Computed values

PBE0 predicts that Al on Hf's site next to Sn on Hf's site in monoclinic HfO2 (P21/c) (remark: the host may rearrange around Al_Hf–Sn_Hf(+1)) has a (+1/0) thermodynamic transition level above the valence band edge of 0.95 eV.
HSE06 predicts that a missing Mg atom in HgMg₂Se₃ (Cc, monoclinic) (site 4a at 0.0 0.25 0.5) has a (+3/+2) thermodynamic transition level above the valence band edge of 0.00 eV, a (+3/+2) thermodynamic transition level below the conduction band edge of 2.20 eV, a (+2/0) thermodynamic transition level above the valence band edge of 0.90 eV, a (+2/0) thermodynamic transition level below the conduction band edge of 1.30 eV, a (0/-2) thermodynamic transition level above the valence band edge of 1.02 eV and a (0/-2) thermodynamic transition level below the conduction band edge of 1.18 eV.
r2SCAN with HSE06 band edges predicts that a missing Zn atom in ZnBaPF (P4/nmm, tetragonal) (remark: further charges may be stable) has a (+2/0) thermodynamic transition level above the valence band edge of 0.13 eV, a (+2/0) thermodynamic transition level below the conduction band edge of 1.10 eV, a (0/-2) thermodynamic transition level above the valence band edge of 0.25 eV and a (0/-2) thermodynamic transition level below the conduction band edge of 0.97 eV.
HSE06 predicts that a Si-on-Zn antisite defect in copper zinc silicon selenide (Pmn2₁, orthorhombic) (remark: further charges may be stable) has a (+2/+1) thermodynamic transition level above the valence band edge of 0.54 eV, a (+2/+1) thermodynamic transition level below the conduction band edge of 1.20 eV, a (+1/0) thermodynamic transition level above the valence band edge of 0.71 eV and a (+1/0) thermodynamic transition level below the conduction band edge of 1.04 eV.